Relaxed structures from a DFT study of interstitial H in amorphous In-La oxide (In:La = 5:1)

They can include metastable forms and reference structures, such as a clean host or a free molecule. Learned potentials proposed many of the starting structures, and made any amorphous part.

A periodic cell (HIn50La10O90, charge +1), relaxed in HSE06:
151
Lattice="12.7858 0 0 0 12.7858 0 0 0 12.7858" pbc="T T T"
O 1.876 10.991 0.023
La 3.814 12.5 0.031
La 8.287 7.506 0.092
In 0.679 5.832 0.178
In 3.935 3.809 0.307
O 9.414 11.94 0.351
O 1.827 1.086 0.738
O 0.059 4.02 0.926
O 12.267 7.564 0.857
In 1.165 8.893 0.905
In 6.989 11.075 0.862
In 0.383 12.267 0.891
O 6.538 0.289 1.063
O 5.006 10.428 1.203
O 6.013 2.982 1.411
La 4.265 7.734 1.356
O 11.453 1.174 1.474
O 4.534 5.41 1.473
O 8.201 9.609 1.537
In 6.581 5.041 1.605
O 1.921 6.662 1.616
In 10.236 10.421 1.623
O 12.416 10.365 1.598
O 9.826 3.717 1.739
O 6.657 7.176 1.936
La 8.975 1.145 2.209
O 9.507 6.786 2.208
O 3.207 3.145 2.392
In 11.732 3.107 2.432
O 3.943 0.118 2.474
O 2.397 9.405 2.5
In 5.509 1.47 2.827
In 2.171 1.28 2.945
In 11.449 7.387 2.918
H 3.911 3.35 3.038
O 0.763 12.449 2.978
In 4.091 10.715 3.071
La 1.644 4.978 3.219
In 8.246 8.382 3.179
O 10.004 11.995 3.151
In 9.524 5.034 3.309
O 10.316 9.15 3.328
O 11.862 5.19 3.413
O 7.424 4.72 3.463
O 0.585 2.546 3.606
In 0.655 10.382 3.554
In 11.703 0.321 3.772
O 7.312 1.333 3.831
O 4.694 8.688 3.849
O 10.403 2.031 3.986
O 0.319 8.305 4.171
O 7.812 10.3 4.301
O 2.994 6.387 4.419
O 5.124 2.868 4.511
La 5.405 6.263 4.717
In 2.652 8.415 4.66
O 5.144 11.416 4.717
O 7.497 7.513 4.819
O 2.406 10.566 4.773
O 11.928 11.043 4.818
In 9.769 10.681 4.94
O 2.67 1.24 5.011
In 7.169 3.309 4.96
O 10.591 6.878 5.039
O 9.598 4.474 5.337
In 6.139 9.511 5.305
O 1.077 4.524 5.508
In 11.72 5.037 5.695
O 12.195 0.859 5.763
In 0.871 2.394 5.837
La 7.07 12.659 5.831
In 11.902 8.283 5.938
In 3.408 12.109 5.864
In 8.698 6.33 6.016
In 10.138 1.946 6.137
O 6.917 5.076 6.176
O 9.496 12.497 6.209
O 7.984 2.198 6.447
In 4.103 2.52 6.399
O 4.093 4.844 6.51
O 5.583 7.827 6.476
O 10.22 9.387 6.593
In 12.495 11.781 6.63
In 2.209 5.835 6.724
O 2.583 7.986 6.736
O 11.757 3.21 6.844
O 4.844 0.505 6.853
O 12.615 6.548 6.912
O 6.941 10.544 6.968
O 1.671 12.148 7.17
O 0.034 9.634 7.341
O 2.258 2.425 7.435
O 3.89 10.523 7.471
In 5.755 5.062 7.872
O 8.58 7.165 7.857
In 4.381 8.337 8.02
In 1.946 9.985 7.963
In 7.735 9.01 8.13
O 5.446 2.994 8.166
O 7.354 0.205 8.317
O 11.391 11.77 8.326
O 9.726 1.825 8.395
In 9.353 12.42 8.43
In 7.586 2.387 8.599
In 10.995 9.551 8.589
In 1.95 0.792 8.692
O 1.75 5.639 8.769
La 5.348 11.846 8.83
In 12.541 6.182 9.001
In 11.389 2.843 9.071
O 10.942 4.854 9.076
O 4.93 6.476 9.131
O 5.918 9.352 9.108
O 9.05 10.27 9.173
O 7.549 4.641 9.267
O 10.991 7.599 9.433
O 2.798 8.656 9.447
O 0.216 1.541 9.618
In 9.277 6.128 9.586
O 1.492 11.322 9.711
O 3.67 0.765 9.796
In 4.709 2.532 10.126
In 12.313 11.948 10.186
O 6.664 1.874 10.465
O 10.03 12.501 10.476
La 2.961 6.354 10.575
O 7.763 7.324 10.57
O 11.633 9.982 10.606
In 6.373 5.753 10.812
In 2.52 10.026 11.037
O 4.736 4.449 11.078
O 0.33 6.662 11.074
In 5.773 9.179 11.108
O 4.458 10.867 11.073
In 9.406 10.648 11.28
O 11.067 2.857 11.36
In 11.438 7.9 11.538
O 10.053 6.057 11.72
O 7.348 10.324 11.743
O 12.37 0.186 11.939
La 0.643 2.487 12.031
O 5.327 7.399 11.99
In 10.37 0.909 12.134
O 2.166 4.442 12.068
O 4.43 1.944 12.243
O 2.553 8.297 12.255
In 9.634 4.118 12.444
In 6.691 1.951 12.495
O 7.578 5 12.549
O 10.046 9.075 12.548
O 8.753 2.118 12.706

A periodic cell (HIn50La10O90, charge +1), relaxed in r2SCAN:
151
Lattice="12.7858 0 0 0 12.7858 0 0 0 12.7858" pbc="T T T"
La 8.295 7.561 0.046
O 1.842 10.916 0.022
La 3.891 12.505 0.104
In 0.694 5.827 0.204
O 9.368 11.931 0.334
In 3.971 3.779 0.389
O 1.835 1.008 0.681
O 12.298 7.569 0.82
In 7.024 11.075 0.842
O 6.447 0.24 0.896
O 0.031 3.993 0.869
In 1.194 8.907 0.902
In 0.379 12.236 0.877
O 5.036 10.373 1.217
O 6.076 3.043 1.332
La 4.285 7.749 1.394
O 11.428 1.144 1.485
O 8.225 9.603 1.536
In 6.61 5.086 1.585
In 10.231 10.427 1.633
O 12.401 10.358 1.617
O 9.796 3.711 1.714
O 4.516 5.408 1.654
O 1.926 6.638 1.677
O 6.683 7.207 1.928
La 8.819 1.194 2.214
O 9.537 6.799 2.168
O 3.328 2.953 2.309
In 11.714 3.117 2.405
O 2.421 9.426 2.522
O 3.96 0.115 2.576
In 2.163 1.273 2.903
In 5.198 1.914 2.929
In 11.496 7.376 2.886
O 0.759 12.46 2.982
In 4.15 10.734 3.097
O 9.894 12.007 3.134
La 1.936 4.814 3.154
In 8.245 8.36 3.171
In 9.558 5.051 3.292
O 10.324 9.13 3.345
O 11.858 5.164 3.384
O 7.455 4.766 3.454
O 0.576 2.536 3.556
In 0.665 10.399 3.561
In 11.63 0.315 3.691
O 7.102 1.412 3.78
O 4.703 8.654 3.868
O 10.328 2.041 3.961
O 0.336 8.309 4.154
O 7.777 10.297 4.292
O 2.984 6.376 4.503
O 5.182 3.205 4.646
In 2.655 8.425 4.637
La 5.405 6.146 4.696
O 7.484 7.511 4.831
O 2.374 10.584 4.833
O 11.887 11.057 4.768
O 5.137 11.345 4.809
In 9.743 10.657 4.93
In 7.293 3.345 4.971
O 10.614 6.838 5.036
O 2.691 1.389 5.089
O 9.593 4.429 5.333
In 6.165 9.42 5.351
O 1.133 4.475 5.456
In 11.772 5.018 5.637
O 12.156 0.864 5.697
In 0.84 2.379 5.754
La 7.057 12.626 5.765
In 11.912 8.277 5.909
In 3.419 12.136 5.878
In 8.726 6.332 6.014
In 10.155 1.947 6.127
O 6.967 5.083 6.21
O 9.497 12.474 6.185
O 7.996 2.15 6.439
In 4.173 2.607 6.411
O 5.58 7.732 6.536
O 4.06 4.871 6.606
O 10.217 9.354 6.571
In 12.464 11.792 6.582
In 2.182 5.898 6.666
O 2.568 8.051 6.744
O 4.847 0.578 6.828
O 11.816 3.207 6.835
O 12.706 6.541 6.877
O 6.952 10.498 7.005
O 1.642 12.242 7.117
O 0.023 9.664 7.292
O 3.875 10.583 7.515
O 2.225 2.52 7.571
In 5.783 5.134 7.885
O 8.618 7.16 7.856
In 1.936 9.975 7.91
In 4.364 8.345 8.039
H 2.03 3.348 8.058
O 5.452 3.043 8.181
In 7.698 8.953 8.229
O 7.356 0.2 8.276
O 11.386 11.77 8.301
O 9.743 1.81 8.37
In 9.344 12.399 8.401
In 7.595 2.392 8.576
In 10.992 9.531 8.561
O 1.755 5.404 8.729
In 1.931 0.643 8.794
La 5.388 11.868 8.858
O 10.938 4.842 9.021
In 12.575 6.131 8.979
In 11.383 2.831 9.09
O 5.866 9.367 9.15
O 4.93 6.502 9.184
O 9.056 10.259 9.177
O 7.571 4.64 9.277
O 11.041 7.577 9.394
O 2.732 8.641 9.439
O 0.235 1.547 9.618
In 9.301 6.12 9.574
O 1.487 11.37 9.681
O 3.702 0.776 9.765
In 4.716 2.561 10.135
In 12.268 11.948 10.181
O 6.662 1.82 10.409
O 7.77 7.377 10.491
O 10.034 12.505 10.466
La 2.961 6.311 10.594
O 11.68 9.956 10.573
In 6.396 5.767 10.816
O 0.374 6.623 11.047
In 2.499 10.02 11.024
O 4.761 4.459 11.13
O 4.436 10.877 11.095
In 5.706 9.167 11.156
O 11.074 2.852 11.338
In 9.405 10.644 11.275
In 11.481 7.897 11.509
O 10.086 6.081 11.687
O 7.365 10.216 11.748
O 12.359 0.183 11.934
La 0.695 2.474 12.017
O 5.361 7.353 12.031
O 2.209 4.459 12.11
In 10.363 0.905 12.164
O 4.428 1.934 12.21
O 2.595 8.261 12.255
In 6.685 1.92 12.443
In 9.646 4.133 12.419
O 7.618 5.06 12.523
O 10.096 9.09 12.541
O 8.744 2.13 12.682

A periodic cell (HIn50La10O90, charge +1), relaxed in HSE06:
151
Lattice="12.7858 0 0 0 12.7858 0 0 0 12.7858" pbc="T T T"
O 1.847 10.935 0.008
La 8.304 7.539 0.067
La 3.906 12.502 0.122
In 0.714 5.831 0.218
O 9.405 11.909 0.327
In 3.954 3.757 0.371
O 1.837 1.023 0.675
O 6.426 0.179 0.825
O 12.759 4.017 0.836
In 6.986 11.022 0.833
O 12.323 7.576 0.853
In 1.173 8.951 0.886
In 0.391 12.262 0.87
O 5.005 10.376 1.241
O 6.067 3.019 1.331
La 4.265 7.733 1.369
O 11.437 1.16 1.489
O 8.231 9.609 1.549
In 6.59 5.073 1.585
O 4.522 5.4 1.579
In 10.235 10.43 1.635
O 12.405 10.393 1.61
O 9.796 3.71 1.728
O 1.956 6.579 1.687
O 6.681 7.203 1.894
La 8.854 1.19 2.235
O 9.54 6.808 2.193
O 3.332 2.966 2.316
In 11.721 3.133 2.402
O 2.392 9.411 2.513
O 3.965 0.136 2.567
In 2.169 1.284 2.897
In 5.203 1.924 2.94
In 11.496 7.377 2.909
O 0.763 12.472 2.974
In 4.119 10.735 3.104
O 9.926 12.011 3.142
La 1.961 4.813 3.177
In 8.259 8.367 3.174
In 9.535 5.054 3.284
O 10.336 9.141 3.338
O 7.432 4.76 3.449
O 11.836 5.171 3.395
O 0.587 2.555 3.544
In 0.663 10.409 3.558
In 11.652 0.322 3.696
O 7.117 1.418 3.769
O 4.686 8.665 3.856
O 10.347 2.032 3.971
O 0.335 8.332 4.176
O 7.805 10.288 4.305
O 3 6.381 4.508
In 2.651 8.424 4.634
O 5.191 3.169 4.67
La 5.414 6.19 4.732
O 7.495 7.507 4.814
O 2.403 10.601 4.786
O 11.91 11.069 4.788
O 5.138 11.363 4.79
In 9.764 10.669 4.93
In 7.288 3.366 4.983
O 2.678 1.385 5.087
O 10.625 6.862 5.06
O 9.566 4.476 5.314
In 6.15 9.467 5.314
O 1.124 4.488 5.463
In 11.759 5.031 5.631
O 12.176 0.862 5.702
In 0.833 2.394 5.739
La 7.06 12.654 5.769
In 11.928 8.28 5.931
In 3.413 12.137 5.879
In 8.722 6.35 6.017
In 10.163 1.925 6.129
O 6.951 5.106 6.223
O 9.498 12.477 6.202
O 8.013 2.169 6.436
In 4.168 2.592 6.417
O 5.58 7.799 6.499
O 4.054 4.864 6.616
O 10.242 9.377 6.578
In 12.471 11.797 6.604
In 2.181 5.898 6.676
O 2.572 8.049 6.739
O 4.854 0.566 6.805
O 11.785 3.217 6.804
O 12.692 6.537 6.889
O 6.939 10.538 6.97
O 1.644 12.237 7.142
O 0.033 9.664 7.321
O 2.219 2.507 7.549
O 3.861 10.584 7.508
In 5.771 5.101 7.9
O 8.608 7.188 7.857
In 1.939 9.975 7.941
H 2.026 3.322 8.045
In 4.371 8.338 8.025
In 7.718 9.005 8.143
O 5.457 3.022 8.177
O 7.361 0.202 8.284
O 11.405 11.783 8.326
O 9.749 1.807 8.378
In 9.352 12.402 8.416
In 7.6 2.383 8.574
In 10.991 9.521 8.57
O 1.747 5.452 8.734
In 1.912 0.653 8.812
La 5.375 11.857 8.827
O 10.932 4.845 9.041
In 12.562 6.13 8.987
In 11.372 2.842 9.099
O 5.897 9.363 9.102
O 4.915 6.498 9.157
O 9.058 10.256 9.17
O 7.56 4.646 9.271
O 11.029 7.569 9.406
O 2.765 8.657 9.446
O 0.287 1.668 9.634
In 9.279 6.128 9.579
O 3.719 0.773 9.706
O 1.488 11.367 9.708
In 4.735 2.538 10.135
In 12.267 11.882 10.217
O 6.691 1.871 10.425
O 7.746 7.329 10.543
O 10.029 12.471 10.477
La 2.962 6.308 10.589
O 11.659 9.925 10.576
In 6.384 5.738 10.834
In 2.548 10.021 11.039
O 4.742 4.446 11.094
O 0.356 6.609 11.065
In 5.754 9.12 11.093
O 4.481 10.852 11.094
O 11.033 2.832 11.34
In 9.404 10.615 11.283
In 11.465 7.854 11.526
O 10.067 6.059 11.694
O 7.385 10.142 11.771
O 12.358 0.185 11.919
La 0.659 2.487 12.024
O 5.288 7.351 11.985
O 2.199 4.442 12.104
In 10.354 0.885 12.159
O 4.436 1.921 12.197
O 2.554 8.262 12.263
In 9.638 4.113 12.435
In 6.693 1.895 12.457
O 7.612 5.039 12.539
O 10.098 9.062 12.543
O 8.746 2.099 12.723

A periodic cell (HIn50La10O90, charge +1), relaxed in r2SCAN:
151
Lattice="12.7858 0 0 0 12.7858 0 0 0 12.7858" pbc="T T T"
O 1.847 10.891 0.023
La 8.325 7.483 0.118
In 0.55 5.772 0.234
O 9.373 11.93 0.319
In 3.946 3.755 0.416
O 1.78 1.001 0.547
O 12.194 4.068 0.52
O 12.229 7.567 0.838
In 0.339 12.184 0.808
In 1.173 8.832 0.911
In 7.018 11.107 0.86
O 6.516 0.306 1.033
O 5.042 10.371 1.217
O 6.086 3.056 1.372
La 4.299 7.773 1.414
O 11.458 1.183 1.484
O 8.194 9.582 1.508
In 6.576 5.085 1.637
O 12.392 10.315 1.585
In 10.218 10.409 1.602
O 4.463 5.404 1.681
O 1.825 6.579 1.677
O 9.705 3.666 1.82
O 6.631 7.193 2.065
La 8.868 1.205 2.214
O 9.496 6.751 2.227
O 3.383 2.882 2.31
O 3.904 0.058 2.429
In 11.717 3.154 2.4
O 2.424 9.362 2.507
In 2.092 1.256 2.679
In 5.249 1.723 2.803
In 11.472 7.345 2.906
O 0.737 12.432 2.899
In 4.101 10.755 3.072
O 9.928 11.996 3.11
La 2.103 4.833 3.183
In 8.241 8.387 3.195
O 10.317 9.128 3.323
In 9.492 5.011 3.364
O 11.863 5.156 3.359
O 0.656 2.618 3.479
O 7.357 4.766 3.548
In 0.654 10.385 3.526
In 11.65 0.318 3.676
O 7.127 1.441 3.777
O 4.716 8.714 3.927
O 10.377 2.045 3.973
O 0.342 8.311 4.161
O 7.778 10.319 4.265
O 3.082 6.406 4.493
H 3.455 1.67 4.744
La 5.497 6.324 4.739
In 2.635 8.427 4.652
O 2.65 1.119 4.836
O 4.97 2.804 4.763
O 2.399 10.584 4.765
O 11.896 11.046 4.761
O 5.142 11.441 4.753
O 7.577 7.545 4.9
In 9.741 10.689 4.914
In 7.052 3.301 4.988
O 10.638 6.841 5.032
In 6.149 9.546 5.347
O 9.663 4.425 5.391
O 1.19 4.506 5.446
O 12.249 0.87 5.647
In 11.822 5.039 5.616
In 0.866 2.42 5.782
La 7.028 12.723 5.799
In 11.912 8.289 5.911
In 3.455 12.035 5.938
In 10.108 2.036 6.092
In 8.774 6.298 6.059
O 9.475 12.525 6.143
O 6.962 5.079 6.224
O 7.932 2.216 6.456
O 5.724 7.852 6.621
O 10.185 9.355 6.553
In 12.494 11.803 6.558
In 4.197 2.687 6.739
O 4.144 4.935 6.665
In 2.217 5.872 6.736
O 11.828 3.217 6.809
O 2.612 8.032 6.751
O 4.784 0.553 6.938
O 12.718 6.548 6.874
O 6.952 10.606 6.988
O 1.672 12.135 7.124
O 0.02 9.648 7.298
O 2.249 2.35 7.38
O 3.903 10.523 7.523
O 8.576 7.125 7.896
In 5.869 5.218 7.955
In 1.929 9.965 7.954
In 4.377 8.34 8.076
In 7.69 8.968 8.091
O 7.353 0.247 8.297
O 9.744 1.83 8.306
O 5.508 3.118 8.328
O 11.375 11.771 8.25
In 9.336 12.405 8.35
In 10.974 9.546 8.546
In 7.631 2.414 8.635
In 1.99 0.715 8.696
O 1.772 5.586 8.797
La 5.417 11.851 8.902
In 11.403 2.839 9.01
O 10.949 4.861 9.02
In 12.565 6.175 8.988
O 5.917 9.374 9.134
O 9.028 10.249 9.123
O 7.589 4.666 9.341
O 4.952 6.528 9.265
O 11.018 7.595 9.4
O 2.731 8.612 9.456
O 0.224 1.479 9.569
In 9.298 6.126 9.628
O 1.513 11.351 9.69
O 3.685 0.779 9.847
In 12.295 11.971 10.112
In 4.728 2.545 10.23
O 9.994 12.49 10.402
O 6.695 1.831 10.468
O 7.76 7.379 10.593
O 11.659 9.987 10.555
La 2.928 6.32 10.661
In 6.396 5.749 10.916
In 2.505 9.982 11.034
O 0.358 6.65 11.085
In 5.825 9.129 11.135
O 4.448 10.809 11.079
O 11.018 2.766 11.189
O 4.715 4.463 11.206
In 9.372 10.644 11.23
In 11.474 7.937 11.504
O 10.102 6.076 11.711
O 7.31 10.432 11.688
O 12.29 0.15 11.903
La 0.574 2.45 11.919
In 10.304 0.876 12.088
O 5.406 7.379 12.111
O 4.489 1.908 12.28
O 2.091 4.367 12.261
O 2.605 8.235 12.284
In 6.745 1.961 12.497
In 9.88 4.129 12.515
O 10.05 9.092 12.507
O 7.623 5.063 12.602
O 8.803 2.165 12.71
La 3.862 12.464 12.776

A periodic cell (HIn50La10O90, charge +1), relaxed in HSE06:
151
Lattice="12.7858 0 0 0 12.7858 0 0 0 12.7858" pbc="T T T"
O 1.858 10.888 0.031
La 3.851 12.436 0.016
La 8.289 7.458 0.149
In 0.509 5.748 0.227
In 3.899 3.683 0.344
O 9.411 11.892 0.304
O 1.777 0.994 0.545
O 12.158 4.059 0.527
In 0.354 12.169 0.803
O 12.215 7.562 0.87
In 1.168 8.8 0.929
In 7.008 11.078 0.857
O 6.571 0.277 1.033
O 5.028 10.403 1.218
O 6.091 3.01 1.375
O 11.469 1.202 1.509
O 4.435 5.357 1.464
La 4.264 7.704 1.47
O 8.184 9.576 1.536
In 6.512 5.051 1.631
O 1.806 6.535 1.618
O 12.408 10.312 1.591
In 10.226 10.397 1.598
O 9.691 3.667 1.837
O 6.575 7.159 2.107
La 8.888 1.198 2.231
O 3.388 2.879 2.29
O 9.475 6.771 2.253
O 3.915 0.073 2.42
In 11.703 3.169 2.423
O 2.436 9.34 2.502
In 2.095 1.264 2.668
In 5.268 1.709 2.812
In 11.454 7.344 2.937
O 0.75 12.432 2.886
La 2.191 4.848 3.14
In 4.12 10.769 3.079
O 9.958 11.993 3.112
In 8.254 8.413 3.223
O 10.332 9.14 3.317
In 9.431 5.024 3.35
O 11.818 5.159 3.36
O 0.662 2.628 3.478
O 7.301 4.756 3.542
In 0.678 10.385 3.529
In 11.673 0.321 3.67
O 7.151 1.456 3.784
O 10.39 2.035 3.988
O 3.351 6.521 4.033
O 4.776 8.831 3.971
O 0.385 8.318 4.182
O 7.816 10.305 4.33
In 2.679 8.399 4.619
H 3.461 1.641 4.732
O 2.43 10.574 4.747
O 5.15 11.539 4.742
O 2.649 1.109 4.819
O 4.984 2.74 4.776
La 5.591 6.432 4.776
O 11.939 11.069 4.768
O 7.676 7.492 4.889
In 9.784 10.701 4.917
In 7.036 3.324 5.002
O 10.707 6.875 5.069
O 9.652 4.479 5.364
O 1.232 4.581 5.4
In 6.127 9.68 5.376
O 12.266 0.877 5.648
In 11.832 5.071 5.586
In 0.85 2.464 5.722
La 7.035 0.003 5.824
In 11.996 8.287 5.946
In 3.434 12.044 5.926
In 10.126 2.029 6.091
In 8.821 6.302 6.103
O 9.474 12.529 6.16
O 6.963 5.093 6.256
O 7.954 2.25 6.453
O 10.285 9.386 6.536
O 4.121 4.921 6.638
O 2.74 7.824 6.648
In 12.493 11.816 6.574
In 4.192 2.67 6.724
O 5.857 7.983 6.67
O 11.829 3.255 6.762
O 4.761 0.539 6.944
In 2.187 5.776 6.866
O 12.727 6.525 6.932
O 6.91 10.693 7.036
O 1.667 12.171 7.164
O 2.226 2.399 7.314
O 0.072 9.651 7.335
O 3.871 10.491 7.477
O 8.625 7.179 7.909
In 5.839 5.179 7.963
In 4.358 8.319 8.046
In 1.923 10.067 8.046
In 7.61 8.967 8.072
O 7.35 0.28 8.314
O 9.76 1.833 8.294
O 5.508 3.094 8.298
O 11.381 11.771 8.265
In 9.324 12.396 8.354
In 10.945 9.526 8.545
In 7.645 2.426 8.634
In 1.962 0.817 8.673
O 1.722 5.532 8.884
La 5.397 11.841 8.861
In 11.388 2.85 9.021
In 12.527 6.164 9.031
O 10.92 4.854 9.052
O 5.869 9.376 9.148
O 9 10.231 9.097
O 4.903 6.514 9.227
O 7.561 4.678 9.336
O 11.003 7.59 9.432
O 2.717 8.626 9.43
O 0.232 1.554 9.582
In 9.263 6.135 9.648
O 3.679 0.811 9.763
O 1.493 11.345 9.754
In 12.274 11.927 10.134
In 4.756 2.525 10.21
O 9.967 12.464 10.399
O 6.732 1.901 10.483
O 7.733 7.342 10.624
O 11.595 9.975 10.555
La 2.922 6.311 10.693
In 6.362 5.741 10.934
O 4.68 4.442 11.145
O 0.322 6.654 11.111
In 5.796 9.132 11.143
In 2.517 9.962 11.061
O 4.438 10.82 11.076
O 10.989 2.741 11.196
In 9.359 10.609 11.218
In 11.434 7.914 11.531
O 10.065 6.047 11.733
O 7.313 10.38 11.708
O 12.271 0.127 11.907
La 0.524 2.433 11.942
In 10.282 0.846 12.078
O 5.363 7.391 12.103
O 4.509 1.863 12.248
O 2.043 4.319 12.226
O 2.575 8.226 12.283
In 6.756 1.929 12.511
In 9.88 4.103 12.533
O 10.013 9.059 12.512
O 7.577 5.072 12.621
O 8.811 2.139 12.737

A periodic cell (HIn50La10O90, charge -1), relaxed in r2SCAN:
151
Lattice="12.7858 0 0 0 12.7858 0 0 0 12.7858" pbc="T T T"
La 8.374 7.478 0.021
La 3.827 12.55 0.149
O 1.932 11.004 0.211
In 0.427 5.756 0.265
O 9.296 11.965 0.305
In 3.867 3.761 0.383
O 12.15 4.017 0.443
O 1.817 1.122 0.688
O 12.196 7.65 0.842
In 7.02 11.143 0.945
In 0.385 12.287 0.872
In 1.221 8.871 0.968
O 6.551 0.32 1.077
O 5.064 10.388 1.308
O 8.201 9.556 1.42
O 11.397 1.119 1.484
O 6.391 2.966 1.497
O 4.486 5.38 1.515
In 10.24 10.449 1.522
In 6.571 5.057 1.646
O 1.782 6.633 1.585
La 4.282 7.746 1.586
O 12.412 10.379 1.631
O 9.693 3.658 1.738
La 8.775 1.299 2.147
O 9.45 6.774 2.187
O 6.554 7.179 2.226
In 11.734 3.119 2.321
O 3.482 2.943 2.378
O 3.999 0.109 2.585
O 2.505 9.364 2.561
In 2.199 1.31 2.893
In 11.443 7.375 2.88
In 5.306 1.843 2.972
O 0.767 12.512 2.965
La 2.177 4.899 3.108
In 8.145 8.386 3.148
O 9.858 11.983 3.071
O 11.825 5.164 3.246
O 10.258 9.126 3.216
In 9.494 5.009 3.288
In 4.244 10.833 3.251
O 0.665 2.699 3.45
In 0.75 10.453 3.55
In 11.586 0.287 3.628
O 7.37 4.807 3.586
O 7.218 1.41 3.874
O 10.35 2.076 3.9
O 3.427 6.597 3.914
O 0.418 8.319 4.095
O 4.844 8.89 4.125
O 7.723 10.354 4.305
In 2.721 8.432 4.649
O 11.927 11.055 4.721
La 5.586 6.337 4.819
O 2.496 10.63 4.762
In 9.792 10.557 4.794
O 5.211 2.921 4.867
O 2.689 1.313 5.015
O 10.733 6.856 4.97
O 7.622 7.637 4.967
O 5.182 11.656 4.999
In 7.262 3.368 5.116
O 9.627 4.478 5.332
O 1.266 4.672 5.311
In 11.876 5.086 5.505
O 12.17 0.918 5.578
In 6.243 9.514 5.583
In 0.89 2.451 5.688
La 7.284 12.621 5.718
In 12.106 8.248 5.879
In 10.252 2.117 6.016
In 3.337 12.208 5.959
In 8.857 6.39 6.089
O 9.577 12.209 6.142
O 7.059 5.138 6.337
O 10.293 9.223 6.355
O 8.093 2.142 6.5
In 4.046 2.674 6.58
O 4.118 4.983 6.583
O 2.707 7.774 6.628
In 12.273 11.877 6.576
O 11.904 3.352 6.68
In 2.153 5.724 6.91
O 12.698 6.503 6.944
O 5.846 7.802 6.913
O 1.482 12.214 7.067
O 0.058 9.617 7.271
O 6.931 10.503 7.252
O 2.115 2.7 7.384
O 3.841 10.483 7.459
O 4.119 0.611 7.587
O 8.89 7.28 7.916
O 10.252 1.402 7.969
In 5.761 5.242 7.97
In 1.854 10.217 8.031
In 4.214 8.347 8.112
O 7.375 0.175 8.217
O 5.456 3.107 8.264
In 10.796 9.368 8.34
In 9.377 12.311 8.337
O 11.356 11.444 8.362
In 7.468 8.733 8.521
In 2.011 0.917 8.573
In 7.49 2.274 8.679
O 1.693 5.545 8.93
La 5.434 11.737 8.883
In 11.305 2.784 8.998
O 10.891 4.846 9.027
In 12.498 6.165 9.058
O 8.999 10.162 9.18
O 4.729 6.542 9.288
O 0.082 1.367 9.419
O 7.34 5.034 9.403
O 2.553 8.73 9.444
O 5.658 9.348 9.383
O 11.105 7.722 9.53
H 8.843 2.928 9.552
O 1.657 11.678 9.645
In 9.231 6.102 9.656
In 12.372 11.991 10.101
In 4.577 2.67 10.215
O 2.744 1.789 10.317
O 6.327 1.514 10.415
O 10.033 12.422 10.42
O 7.796 7.595 10.476
La 2.833 6.395 10.768
In 6.239 5.972 10.93
O 12.728 9.956 10.932
O 0.333 6.638 11.138
In 2.142 10.108 11.066
O 4.165 11.06 11.069
O 11.101 2.704 11.15
O 4.642 4.546 11.225
In 9.065 10.746 11.234
In 5.372 9.407 11.425
In 11.708 8.211 11.511
La 0.81 2.383 11.682
O 10.024 6.005 11.682
O 7.036 10.658 11.675
O 12.359 0.165 11.91
In 10.37 0.87 12.091
O 5.473 7.544 12.226
O 2.031 4.42 12.326
O 2.675 8.383 12.301
O 10.084 9.258 12.311
In 6.696 1.909 12.439
O 4.545 1.971 12.387
In 9.982 4.059 12.424
O 8.775 2.165 12.549
O 7.471 5.256 12.577
